Relaxed structures from a DFT study of interstitial Cu at the Cd core of the 30° Shockley partial in CdTe (F-43m)

They can include metastable forms and reference structures, such as a clean host or a free molecule. Learned potentials proposed many of the starting structures, and made any amorphous part.

The defect in the dipole's cell (Cd288CuTe288), relaxed in r2SCAN:
577
Lattice="24.8616 -22.7179 1.0841 23.4425 22.7179 -1.3517 0 0 18.5481" pbc="T T T"
Te 14.417 10.8 -0.651
Cd 33.18 11.878 -0.663
Te 19.817 7.052 -0.489
Te 27.89 7.089 -0.456
Cd 30.543 8.068 -0.528
Te 22.483 10.842 -0.485
Te 30.521 10.891 -0.549
Cd 17.103 11.74 -0.543
Cd 25.158 11.802 -0.487
Te 17.139 14.603 -0.532
Te 25.176 14.641 -0.46
Cd 19.83 15.55 -0.464
Cd 27.853 15.616 -0.503
Cd 27.957 4.26 -0.362
Cd 22.491 7.997 -0.45
Te 19.886 18.402 -0.38
Te 27.896 18.448 -0.418
Cd 22.582 19.372 -0.366
Cd 17.448 0.37 -0.058
Cd 25.512 0.473 -0.144
Cd 33.491 0.529 -0.11
Te 20.354 -4.251 0.124
Cd 23.009 -3.31 0.054
Te 36.646 -4.213 0.225
Cd 31.099 -3.351 0.168
Te 33.926 -8.054 0.259
Te 17.764 -8.034 0.345
Cd 36.612 -7.101 0.337
Cd 15.042 -3.246 0.342
Cd 12.417 -7.071 0.615
Cd 39.357 -3.367 0.644
Te 9.738 -8.027 0.734
Te 12.398 -4.277 0.691
Cd 7.135 -3.279 0.85
Te 39.596 -0.497 0.91
Te 47.587 -0.501 0.857
Cd 44.943 0.468 0.92
Te 7.232 -0.447 0.964
Cd 4.597 0.499 1.088
Te 4.87 3.333 1.328
Cd 7.594 4.247 1.339
Cd 39.956 4.385 1.324
Te 7.655 7.103 1.444
Te 39.929 7.185 1.409
Cd 37.24 0.772 1.572
Te 13.12 3.174 1.618
Te 37.253 3.524 1.64
Cd 10.374 7.963 1.56
Cd 34.537 8.14 1.631
Te 34.532 10.948 1.646
Cd 13.077 11.775 1.65
Te 15.768 7.025 1.74
Cd 15.78 4.158 1.785
Te 31.901 7.122 1.787
Cd 18.447 7.964 1.824
Te 18.453 10.822 1.783
Te 26.507 10.866 1.831
Cd 21.133 11.77 1.833
Cd 29.175 11.838 1.774
Te 29.182 14.666 1.809
Te 21.267 3.299 1.932
Cd 31.936 4.304 1.869
Te 23.862 7.078 1.875
Cd 26.529 8.032 1.86
Te 21.163 14.619 1.855
Cd 23.846 15.581 1.864
Te 23.898 18.422 1.947
Cd 26.584 19.402 1.91
Cd 13.597 0.302 1.987
Te 29.316 3.284 1.955
Cd 23.929 4.24 1.964
Cd 29.527 0.458 2.147
Te 26.879 -0.496 2.174
Te 34.878 -0.498 2.205
Cd 21.506 0.472 2.167
Cd 27.053 -3.328 2.349
Te 18.872 -0.488 2.255
Cd 24.399 -18.447 2.444
Te 24.386 -4.258 2.37
Te 32.522 -4.286 2.439
Cd 19.004 -3.31 2.449
Te 21.712 -19.421 2.516
Te 24.469 -15.61 2.53
Cd 27.156 -14.664 2.504
Te 27.171 -11.819 2.526
Cd 29.856 -10.898 2.548
Te 21.779 -8.028 2.541
Te 29.847 -8.045 2.494
Cd 24.447 -7.091 2.483
Cd 35.206 -3.355 2.505
Cd 19.175 -14.613 2.624
Te 35.253 -11.881 2.637
Cd 21.82 -10.855 2.569
Cd 32.532 -7.151 2.57
Te 16.368 -4.285 2.627
Te 19.144 -11.797 2.667
Te 37.953 -8.064 2.662
Cd 16.419 -7.093 2.672
Cd 13.772 -10.845 2.85
Te 13.752 -8.036 2.916
Cd 40.655 -7.165 2.86
Te 40.712 -4.299 2.947
Cd 43.426 -3.369 3.026
Cd 11.122 -3.277 3.037
Cd 8.412 -7.071 3.061
Te 8.438 -4.254 3.15
Te 43.596 -0.519 3.229
Cd 40.99 0.52 3.237
Te 11.188 -0.473 3.328
Cd 8.578 0.532 3.264
Te 3.266 -0.474 3.4
Cd 0.619 0.48 3.452
Te 41.184 3.323 3.628
Te 8.949 3.343 3.665
Cd 38.591 8.126 3.741
Cd 11.72 4.168 3.867
Te 11.705 7.038 3.902
Te 35.903 7.223 3.939
Cd 35.857 4.43 3.973
Te 14.413 10.82 3.981
Cd 33.18 11.881 3.974
Te 17.214 3.276 4.146
Cd 14.402 7.943 4.052
Cd 30.543 8.069 4.107
Te 30.521 10.892 4.087
Cd 17.098 11.754 4.094
Te 17.131 14.616 4.097
Cd 27.855 15.617 4.135
Te 33.288 3.328 4.193
Cd 19.882 4.216 4.242
Te 19.822 7.063 4.155
Te 27.891 7.085 4.176
Cd 22.497 8.003 4.191
Te 22.486 10.847 4.154
Cd 25.161 11.804 4.152
Te 25.178 14.643 4.179
Cd 19.824 15.553 4.173
Te 27.896 18.449 4.219
Te 25.307 3.296 4.289
Cd 27.958 4.255 4.264
Te 19.886 18.403 4.259
Cd 22.581 19.371 4.274
Te 14.903 -0.504 4.497
Te 22.874 -0.483 4.491
Te 30.877 -0.507 4.487
Cd 25.521 0.469 4.481
Cd 33.485 0.526 4.508
Cd 17.525 0.466 4.578
Cd 28.407 -18.448 4.736
Te 28.419 -4.266 4.682
Cd 23.021 -3.312 4.683
Cd 31.091 -3.343 4.724
Te 25.709 -19.404 4.758
Cd 20.429 -18.432 4.843
Te 28.488 -15.602 4.819
Cd 25.827 -10.876 4.843
Te 25.801 -8.037 4.803
Cd 28.475 -7.108 4.803
Te 20.368 -4.261 4.763
Te 36.633 -4.217 4.844
Te 20.47 -15.605 4.934
Cd 31.188 -14.682 4.851
Cd 23.151 -14.65 4.854
Te 23.149 -11.816 4.885
Te 31.214 -11.826 4.864
Te 33.923 -8.061 4.882
Cd 20.429 -7.084 4.864
Cd 15.025 -3.281 4.945
Cd 17.802 -10.856 4.995
Cd 33.915 -10.934 4.952
Te 17.768 -8.041 4.985
Cd 36.605 -7.102 4.963
Te 15.122 -11.783 5.156
Cd 12.419 -7.081 5.252
Cd 39.342 -3.381 5.259
Te 9.737 -8.024 5.372
Te 12.394 -4.277 5.351
Cd 7.138 -3.284 5.48
Te 39.593 -0.504 5.543
Te 47.586 -0.501 5.497
Te 7.248 -0.45 5.59
Cd 44.943 0.469 5.559
Cd 4.61 0.5 5.724
Cd 12.493 0.3 5.828
Te 4.881 3.333 5.965
Cd 7.609 4.242 5.996
Cd 39.955 4.386 5.963
Te 39.929 7.186 6.047
Te 7.661 7.099 6.088
Cd 37.237 0.768 6.199
Te 13.035 3.166 6.187
Cd 10.383 7.948 6.24
Te 37.254 3.521 6.275
Cd 34.538 8.143 6.266
Te 34.533 10.95 6.283
Cd 13.07 11.782 6.283
Cd 15.747 4.065 6.441
Te 15.744 6.964 6.377
Te 31.901 7.126 6.423
Te 18.441 10.806 6.415
Cd 29.176 11.836 6.411
Te 29.18 14.663 6.446
Cd 31.934 4.307 6.502
Te 23.868 7.076 6.511
Cd 18.413 7.941 6.462
Cd 26.534 8.029 6.494
Te 26.509 10.863 6.467
Cd 21.121 11.761 6.47
Te 21.157 14.612 6.49
Cd 23.84 15.578 6.501
Cd 26.582 19.4 6.549
Te 21.278 3.296 6.574
Te 29.311 3.299 6.593
Cd 23.939 4.238 6.6
Te 23.895 18.42 6.588
Te 26.87 -0.489 6.813
Te 34.873 -0.498 6.83
Cd 21.52 0.467 6.798
Cd 29.514 0.476 6.787
Te 18.885 -0.481 6.886
Te 24.374 -4.258 7.011
Te 32.492 -4.267 7.048
Cd 27.036 -3.321 6.985
Cd 24.397 -18.446 7.081
Cd 27.154 -14.662 7.136
Te 29.845 -8.04 7.122
Cd 24.445 -7.091 7.117
Cd 35.18 -3.364 7.108
Cd 18.991 -3.308 7.066
Te 21.712 -19.421 7.154
Te 24.468 -15.609 7.166
Te 27.171 -11.818 7.16
Cd 21.82 -10.855 7.208
Cd 29.854 -10.89 7.169
Te 21.777 -8.029 7.183
Cd 32.528 -7.127 7.169
Cd 19.176 -14.615 7.263
Te 35.251 -11.89 7.28
Te 19.145 -11.798 7.307
Te 37.95 -8.061 7.296
Cd 16.419 -7.078 7.301
Te 16.357 -4.274 7.257
Cd 13.773 -10.841 7.486
Cd 40.65 -7.161 7.493
Te 13.756 -8.033 7.555
Te 40.702 -4.295 7.575
Cd 8.408 -7.073 7.701
Cd 43.417 -3.369 7.66
Cd 11.084 -3.215 7.668
Te 8.425 -4.258 7.79
Te 43.593 -0.519 7.866
Cd 8.644 0.428 7.904
Cd 40.986 0.519 7.864
Te 3.269 -0.475 8.032
Cd 0.622 0.479 8.088
Te 11.234 -0.483 8.159
Te 8.93 3.284 8.314
Te 41.184 3.321 8.265
Cd 38.591 8.128 8.378
Cd 11.703 4.028 8.527
Cd 35.857 4.432 8.603
Te 11.711 6.95 8.555
Te 35.903 7.226 8.575
Te 14.41 10.806 8.606
Cd 33.181 11.879 8.611
Cd 14.385 7.927 8.673
Cd 30.544 8.069 8.745
Te 30.522 10.892 8.725
Cd 17.095 11.747 8.725
Te 17.128 14.612 8.727
Te 17.204 3.225 8.789
Te 33.286 3.333 8.828
Te 19.819 7.051 8.783
Te 27.89 7.091 8.817
Cd 22.493 7.996 8.823
Te 22.485 10.841 8.787
Cd 25.16 11.8 8.786
Te 25.177 14.639 8.814
Cd 19.822 15.552 8.806
Cd 27.853 15.615 8.771
Te 25.308 3.298 8.931
Cd 19.856 4.2 8.868
Cd 27.957 4.261 8.906
Te 19.87 18.404 8.899
Te 27.897 18.447 8.857
Cd 22.569 19.371 8.911
Te 14.864 -0.555 8.959
Te 22.868 -0.481 9.135
Te 30.872 -0.493 9.122
Cd 25.514 0.471 9.121
Cd 33.484 0.531 9.125
Cd 17.45 0.37 9.215
Te 28.402 -4.265 9.317
Cd 23.008 -3.311 9.323
Cd 31.065 -3.329 9.318
Te 25.709 -19.405 9.394
Cd 28.407 -18.449 9.367
Te 25.798 -8.038 9.438
Cd 28.469 -7.107 9.424
Te 20.353 -4.252 9.397
Cd 20.429 -18.434 9.481
Te 28.483 -15.602 9.453
Cd 23.152 -14.652 9.491
Cd 31.18 -14.679 9.48
Te 23.152 -11.818 9.522
Te 31.206 -11.822 9.491
Cd 25.829 -10.877 9.479
Te 33.91 -8.041 9.5
Cd 20.424 -7.075 9.501
Te 36.618 -4.209 9.462
Te 20.471 -15.607 9.572
Cd 33.896 -10.908 9.563
Cd 17.801 -10.849 9.631
Te 17.763 -8.034 9.619
Cd 36.591 -7.088 9.579
Cd 15.044 -3.245 9.616
Te 15.122 -11.781 9.793
Cd 12.418 -7.071 9.89
Cd 39.327 -3.372 9.879
Te 9.739 -8.027 10.008
Te 12.4 -4.276 9.965
Cd 7.135 -3.279 10.125
Te 47.585 -0.501 10.133
Te 39.594 -0.502 10.178
Te 7.232 -0.446 10.239
Cd 44.94 0.467 10.196
Cd 4.598 0.502 10.363
Te 4.872 3.337 10.603
Cd 7.595 4.255 10.613
Cd 39.955 4.384 10.599
Te 7.656 7.114 10.718
Te 39.929 7.184 10.683
Cd 37.241 0.773 10.83
Cd 10.373 7.979 10.829
Te 13.12 3.177 10.891
Te 37.251 3.525 10.91
Cd 34.539 8.142 10.904
Te 34.533 10.95 10.921
Cd 13.091 11.764 10.918
Te 15.768 7.027 11.009
Te 18.452 10.824 11.048
Cd 29.176 11.838 11.048
Cd 15.781 4.159 11.056
Cd 31.936 4.307 11.139
Te 23.863 7.077 11.149
Te 31.902 7.125 11.061
Cd 18.448 7.965 11.094
Cd 26.53 8.031 11.134
Te 26.508 10.865 11.105
Cd 21.134 11.77 11.103
Te 21.161 14.619 11.123
Te 29.183 14.666 11.083
Cd 23.845 15.58 11.136
Te 21.269 3.298 11.206
Te 29.312 3.302 11.234
Cd 23.931 4.239 11.237
Te 23.895 18.422 11.219
Cd 26.581 19.403 11.183
Cd 13.597 0.304 11.26
Cd 21.508 0.471 11.44
Cd 29.511 0.48 11.424
Te 18.874 -0.488 11.529
Te 26.87 -0.487 11.452
Te 34.87 -0.487 11.46
Te 24.372 -4.258 11.648
Cd 27.032 -3.318 11.623
Cd 24.398 -18.447 11.719
Te 32.459 -4.251 11.66
Cd 19.006 -3.31 11.723
Cd 35.138 -3.348 11.694
Te 21.712 -19.423 11.792
Te 24.47 -15.61 11.804
Cd 27.156 -14.664 11.775
Te 27.173 -11.818 11.799
Cd 21.82 -10.856 11.843
Cd 29.855 -10.891 11.796
Te 21.777 -8.029 11.815
Te 29.833 -8.039 11.755
Cd 24.445 -7.091 11.753
Cd 32.496 -7.102 11.76
Cd 19.176 -14.614 11.898
Te 35.25 -11.853 11.895
Te 19.144 -11.798 11.942
Te 37.958 -8.071 11.904
Cd 16.419 -7.092 11.946
Te 16.37 -4.284 11.901
Cd 13.773 -10.843 12.124
Cd 40.662 -7.168 12.129
Te 13.754 -8.035 12.191
Te 40.666 -4.299 12.212
Cd 8.413 -7.071 12.335
Cd 43.396 -3.373 12.3
Cd 11.123 -3.276 12.31
Te 8.44 -4.253 12.424
Te 43.588 -0.524 12.504
Cd 8.578 0.535 12.538
Cd 40.982 0.513 12.505
Te 11.188 -0.471 12.6
Te 3.265 -0.473 12.674
Cd 0.618 0.482 12.726
Te 8.949 3.347 12.938
Te 41.18 3.315 12.903
Cd 38.591 8.127 13.014
Cd 11.719 4.173 13.138
Cd 35.859 4.432 13.241
Te 11.703 7.046 13.171
Te 35.903 7.225 13.213
Cd 33.181 11.881 13.248
Cd 14.406 7.934 13.325
Te 14.421 10.815 13.25
Te 17.215 3.277 13.418
Te 19.822 7.064 13.427
Cd 30.544 8.069 13.382
Te 22.485 10.847 13.426
Te 30.522 10.893 13.362
Cd 17.109 11.749 13.365
Cd 25.161 11.804 13.425
Te 17.135 14.613 13.365
Cd 19.831 15.552 13.444
Cd 27.854 15.617 13.408
Te 33.288 3.333 13.468
Cd 19.882 4.217 13.514
Cd 27.956 4.261 13.546
Te 27.89 7.091 13.454
Cd 22.497 8.003 13.464
Te 25.178 14.642 13.451
Te 19.877 18.403 13.525
Te 27.897 18.449 13.49
Cd 22.576 19.372 13.543
Te 25.306 3.3 13.568
Te 14.904 -0.503 13.77
Te 22.872 -0.482 13.769
Te 30.87 -0.492 13.763
Cd 25.516 0.474 13.759
Cd 33.479 0.531 13.752
Cd 31.062 -3.323 13.948
Cd 17.525 0.467 13.851
Te 25.712 -19.402 14.032
Cd 28.41 -18.442 14.01
Te 20.367 -4.261 14.041
Te 28.404 -4.261 13.959
Cd 23.018 -3.31 13.965
Cd 20.425 -18.435 14.117
Te 28.492 -15.594 14.093
Cd 23.149 -14.651 14.127
Cd 31.19 -14.671 14.123
Te 31.208 -11.801 14.136
Cd 25.827 -10.877 14.115
Te 25.797 -8.037 14.077
Te 33.895 -8.01 14.128
Cd 20.429 -7.084 14.138
Cd 28.464 -7.1 14.058
Te 36.554 -4.239 14.085
Te 20.468 -15.607 14.209
Te 23.15 -11.817 14.159
Cd 36.695 -7.195 14.238
Cd 15.026 -3.281 14.218
Cd 33.932 -11.052 14.253
Cd 17.802 -10.855 14.269
Te 17.769 -8.041 14.259
Te 15.122 -11.782 14.43
Cd 12.419 -7.08 14.526
Te 9.738 -8.024 14.646
Te 12.394 -4.275 14.625
Cd 39.383 -3.399 14.568
Cd 7.138 -3.283 14.753
Te 39.58 -0.52 14.816
Te 47.583 -0.501 14.77
Cd 44.939 0.467 14.831
Te 7.248 -0.449 14.862
Cu 34.444 -5.592 14.99
Cd 4.611 0.503 14.997
Cd 12.492 0.3 15.1
Te 4.881 3.336 15.238
Cd 39.956 4.388 15.236
Cd 7.609 4.247 15.269
Te 39.929 7.187 15.32
Te 7.66 7.106 15.361
Cd 37.242 0.777 15.476
Te 13.035 3.167 15.456
Te 37.252 3.527 15.55
Cd 10.387 7.934 15.519
Cd 34.537 8.142 15.541
Te 34.533 10.949 15.557
Cd 13.102 11.758 15.566
Cd 15.747 4.063 15.714
Te 15.744 6.963 15.652
Te 31.901 7.123 15.699
Cd 18.415 7.939 15.736
Te 18.443 10.804 15.689
Te 26.508 10.865 15.742
Cd 21.124 11.76 15.743
Cd 29.175 11.836 15.686
Te 29.18 14.663 15.72
Te 21.275 3.298 15.849
Cd 31.935 4.305 15.78
Te 23.866 7.079 15.787
Cd 26.532 8.032 15.772
Te 21.158 14.612 15.763
Cd 23.841 15.578 15.773
Cd 26.584 19.4 15.819
Te 29.312 3.296 15.873
Cd 23.936 4.241 15.877
Te 23.896 18.421 15.855
Te 26.868 -0.486 16.093
Te 34.865 -0.473 16.107
Cd 21.517 0.469 16.075
Cd 29.51 0.474 16.07
Te 18.883 -0.481 16.161
Te 24.379 -4.257 16.292
Te 32.525 -4.273 16.276
Cd 18.99 -3.307 16.343
Cd 27.038 -3.314 16.27
Te 21.711 -19.422 16.427
Cd 24.396 -18.447 16.355
Te 24.468 -15.609 16.44
Cd 27.154 -14.663 16.413
Te 27.17 -11.817 16.435
Te 29.822 -8.042 16.394
Cd 24.447 -7.09 16.395
Cd 19.177 -14.614 16.536
Cd 21.821 -10.855 16.482
Cd 29.853 -10.899 16.463
Te 21.78 -8.028 16.458
Cd 32.488 -7.193 16.531
Te 16.356 -4.274 16.532
Cd 35.253 -3.269 16.477
Te 35.271 -11.891 16.585
Te 19.146 -11.798 16.581
Te 37.973 -8.079 16.598
Cd 16.419 -7.078 16.575
Cd 13.772 -10.841 16.76
Te 13.756 -8.033 16.829
Cd 40.682 -7.181 16.776
Te 40.71 -4.314 16.878
Cd 43.429 -3.37 16.935
Cd 11.083 -3.215 16.942
Cd 8.408 -7.072 16.975
Te 8.425 -4.257 17.062
Te 43.59 -0.521 17.14
Cd 40.982 0.515 17.14
Cd 8.644 0.427 17.176
Te 3.27 -0.475 17.304
Te 11.234 -0.482 17.431
Cd 0.622 0.479 17.36
Te 41.182 3.318 17.537
Te 8.93 3.283 17.585
Cd 38.59 8.127 17.652
Cd 11.704 4.02 17.8
Te 11.714 6.94 17.83
Te 35.902 7.223 17.85
Cd 35.857 4.43 17.885
Cd 14.388 7.921 17.952
Te 17.201 3.225 18.063
Te 33.287 3.326 18.105
Cd 19.853 4.201 18.143
Te 14.863 -0.556 18.233
Te 25.307 3.299 18.207
Te 22.867 -0.481 18.411
Te 30.892 -0.53 18.387
Cd 28.407 -18.449 18.642
Te 28.436 -4.275 18.584
Te 25.709 -19.404 18.667
Te 28.483 -15.602 18.728
Te 25.802 -8.038 18.715
Cd 28.475 -7.118 18.728
Cd 20.428 -18.435 18.754
Te 20.47 -15.607 18.846
Cd 23.152 -14.652 18.765
Cd 31.18 -14.682 18.76
Te 23.151 -11.818 18.796
Te 31.207 -11.822 18.778
Cd 25.829 -10.878 18.757
Cd 20.424 -7.075 18.776
Cd 33.9 -10.928 18.877
Cd 17.8 -10.849 18.905
Te 15.121 -11.781 19.067
